| Crystal | Space group | Case | expt. | Theory | Remark | Result |
|---|---|---|---|---|---|---|
| ScPt2Zn | P4/mmm | neutral Sc vacancy, 32-atom simulation cell, with respect to the elemental phases | - | LDA | doubtful: it includes the strain energy of another functional's geometry | defect formation enthalpy ΔHf 5.0 eV |
| CsAuH3 | I4/mmm | (100) surface, 9.3 Å film | - | HSE06 | - | calculated energy band gap 4.1 eV |
| LaYAgZn | F-43m | (110) facet, 7.7 Å thick layer | - | MACE-MPA-0 (machine-learned potential) | - | specific surface energy 0.8 J m⁻² |
| TiNbSe | P4/nmm | Te substituting for Se, 1 in 8 | - | r2SCAN+D3(BJ)-ATM | - | electronic density of states near the Fermi level (within about 0.4 eV) 0.604 states/eV per atom |
| Ga3AlBAs5 | Imm2 | (100) facet, 3.8 Å thick layer | - | r2SCAN | - | specific surface energy 0.6 J m⁻² |
| Pt2NiCu9 | P-3m1 | (0001) facet, 12.5 Å thick layer | - | SevenNet-0 (machine-learned potential) | - | specific surface energy 1.3 J m⁻² |
| Mg2CdZnSe4 | P3m1 | Al incorporated on the Cd sublattice, 1 of 4 replaced | - | SevenNet-0 (machine-learned potential) | - | ΔE_sub -0.7 eV |
| CsBr2F | P4/mmm | - | - | r2SCAN+rVV10 | doubtful | hole conductivity effective mass (directional harmonic mean) 1.859 m_0 |
| Au5Al | P-62m | neutral H interstitial, 36-atom cell | - | HSE06 | - | electronic density of states near the Fermi level (within about 0.4 eV) 0.250 states/eV per atom |
| Hf5TiSn2Ge | Amm2 | - | - | r2SCAN | - | unit-cell edge length a 3.795 Å; lattice constant b 12.99 Å; unit-cell parameter c 7.487 Å; density ρ 11.25 g cm⁻³; average nearest-neighbor distance 2.774 Å; mean Ti–neighbor distance (12 nearest neighbors) 3.050 Å |
| MgCo2As2 | Fmmm | - | - | HSE06 | - | net spin moment 0.3 μB/atom |
| YScZnIn | F-43m | (110) facet, 10.0 Å thick layer | - | HSE12s | - | work function φ 3.9 eV |
| CaZn3Ge2 | C2/m | (110) surface, 7.8 Å film | - | LDA | doubtful: it includes the strain energy of another functional's geometry | specific surface energy 0.9 J m⁻² |
| Mg2Cd2Se3Te | R3m | neutral Cd vacancy (next to 4 Se), 32-atom cell | - | PBEsol | doubtful: the moment doesn't fit the electron count, so bands are partly filled on this k-mesh | total magnetization of the cell 1.066 μ_B; highest spin moment of any atom 0.130 μ_B |
| K2AgAuTe2 | P-6m2 | - | - | r2SCAN | - | electronic density of states near the Fermi level (within about 0.2 eV) 0.028 states/eV per atom |
| Li2CaAg2As2 | R-3m | (10-11) surface, 11.2 Å film | - | PET-OMAD-S (machine-learned potential) | - | specific surface energy 0.9 J m⁻² |
| La6Rh2CoPt | R3 | Ag incorporated on the Rh sublattice (next to 1 Co and 6 La), 1 of 8 replaced | - | r2SCAN | - | electronic density of states near the Fermi level (within about 0.4 eV) 0.745 states/eV per atom |
| RbHgBr3 | C2/m | (110) facet, 8.3 Å thick layer | - | HSE06 | - | CBM depth below vacuum 3.7 eV |
| BaPbO2 | Pmc21 | - | - | HSE06+D3 | - | density ρ 7.961 g cm⁻³; average nearest-neighbor distance 2.400 Å; unit-cell edge length a 5.024 Å; lattice constant b 5.621 Å; unit-cell parameter c 5.562 Å; mean Pb–neighbor distance (4 nearest neighbors) 2.359 Å |
| Ca2Pd | P-62m | (10-10) facet, 13.6 Å thick layer | - | PBEsol | - | work function φ 2.6 eV |
| Sb2S3 | P-1 | - | Sb2S3 (Pnma): band gap = 1.7 eV (0 K) | DD-r2SCANH | - | calculated largest energy gap near the Fermi level 2.928 eV; calculated E_LUMO − E_HOMO 2.928 eV |
| Cr2Co | I4/mmm | Rh incorporated on the Co sublattice, 1 of 9 replaced | - | HSE06 | - | ΔE_sub -0.6 eV |
| HgZn3S4 | R3m | neutral Zn-on-Hg antisite (site 1 of 2), 48-atom simulation cell | - | vdW-DF3-opt2 | - | calculated largest energy gap near the Fermi level 0.540 eV; calculated E_LUMO − E_HOMO 0.540 eV |
| Li4Ca3Si2N6 | C2/m | C substituting for N (4-fold site), 1 in 12 | - | PBEsol+D3(BJ) | - | total magnetization of the cell 1 μ_B; highest spin moment of any atom 0.488 μ_B |
| Mg2Zr2Zn | I4/mmm | - | - | HSE06 | - | calculated energy band gap 0.0 eV |
| CaMg6Y2 | P-31m | neutral Mg interstitial, 54-atom cell, from the pure elements | - | LDA | doubtful: it includes the strain energy of another functional's geometry | defect formation enthalpy ΔHf 0.2 eV |
| TiTaMoRh | F-43m | - | - | PET-OMAD-S (machine-learned potential) | without LO-TO splitting | highest phonon wavenumber at q = 0 (without LO–TO splitting) 236 cm^-1 |
| Co7Pd3 | P-6m2 | - | - | PBEsol | - | total magnetization of the cell 38.78 μ_B; highest spin moment of any atom 1.911 μ_B |
| Hf3TiSe8 | P2/m | - | - | HSE06+D3 | - | calculated minimum direct energy gap 0.871 eV |
| CaY5Ru4 | P4/mmm | - | - | rMS-RPBEl | - | electronic density of states near the Fermi level (within about 0.2 eV) 0.602 states/eV per atom |
| Pt5Cu3 | P1 | Zn incorporated on the Pt sublattice (site 4 of 5), 1 of 15 replaced | - | r2SCAN | - | unit-cell edge length a 4.680 Å; lattice constant b 4.660 Å; unit-cell parameter c 5.424 Å; ⟨d⟩ from the doped site to its 12 NNs 2.686 Å; change in average atomic volume -0.631 % |
| Cd2SeTe | P3m1 | Zn incorporated on the Cd sublattice (next to 1 Se and 3 Te), 1 of 16 replaced | - | vdW-DF3-opt1 | doubtful: it includes the strain energy of another functional's geometry | ΔE_sub -0.2 eV |